Simulation summary

At the r2SCAN level, NiCu$_{3}$Be$_{4}$ (space group No. 229) shows a volume of 9.3 Å³/atom.

At the r2SCAN level, TaSeS (space group No. 194) shows a volume of 21.2 Å³/atom.